## Sc3In2GaN6 (C2/m, #12)
PBEsol results
remark: doubtful: it includes the strain energy of another functional's geometry
formation energy: -0.94 eV/atom

## defect chalcopyrite CdIn2Te4 (I-4, #82)
PBE results
formation energy: -0.38 eV/atom

## Pt6Si2Ge (P-6)
r2SCAN results
formation energy: -0.56 eV/atom

## Ge2SeS (Pmc21, #26)
rev-vdW-DF2 results
formation energy: -0.32 eV/atom

## WMoTe4 (Pmn21, #31)
PET-MAD-S 1.6 (machine-learned potential) results
remark: doubtful: it includes the strain energy of another functional's geometry
formation energy: -0.18 eV/atom

## Pb2ZrTiO6 (Amm2, #38)
LDA results
remark: doubtful: it includes the strain energy of another functional's geometry
formation energy: -2.64 eV/atom

## FeSbAs (Pmn21, #31)
r2SCAN results
remark: doubtful: it includes the strain energy of another functional's geometry
formation energy: 0.02 eV/atom

## WSnTe3Se (C2/m, #12)
r2SCAN results
formation energy: -0.10 eV/atom

## Pb4TeS3 (Pm-3m, #221)
LDA results
formation energy: -0.47 eV/atom

## LiMg2 (P63/mmc)
PET-OMat-S (machine-learned potential) results
formation energy: -0.03 eV/atom

## Al4Hf2C5 (R-3m, #166)
PET-MAD-S 1.6 (machine-learned potential) results
formation energy: -0.57 eV/atom

## HfZrNbN3 (I4mm, #107)
PBE results
remark: doubtful: it includes the strain energy of another functional's geometry
formation energy: -1.61 eV/atom

## Mn2VSbTe5 (P3m1, #156)
PET-OMat-S (machine-learned potential) results
remark: doubtful: it includes the strain energy of another functional's geometry
formation energy: -0.10 eV/atom

## OsRuFe6C8 (R3, #146)
PBE results
remark: doubtful: it includes the strain energy of another functional's geometry
formation energy: 0.58 eV/atom

## TiZnTe4 (P2/m, #10)
PBEsol results
formation energy: -0.33 eV/atom

## HfZrAl6 (Cmcm, #63)
r2SCAN results
formation energy: -0.49 eV/atom

## stishovite (SiO2) (P42/mnm, #136)
PBEsol results
remark: doubtful: it includes the strain energy of another functional's geometry
formation energy: -2.76 eV/atom
experiment: formation enthalpy -874.4 kJ/mol (stishovite, 298 K)

## CaEu (P-6m2)
PBE results
formation energy: 0.00 eV/atom

## epsilon-Au3In
PBEsol results
formation energy: -0.14 eV/atom

## PtNi2 (I4/mmm, #139)
PET-OMat-S (machine-learned potential) results
formation energy: -0.04 eV/atom

## Zr4CuAuSe8 (F-43m, #216)
PBE results
remark: doubtful: it includes the strain energy of another functional's geometry
formation energy: -1.06 eV/atom

## Zr2Si (I4/mcm, #140)
SevenNet-l3i5 (machine-learned potential) results
formation energy: -0.77 eV/atom
experiment: formation enthalpy -210 kJ/mol (298 K)

## Li6AsPO8 (Pm, #6)
PBEsol results
formation energy: -2.24 eV/atom

## NaLiNb2O6 (R3, #146)
LDA results
formation energy: -2.86 eV/atom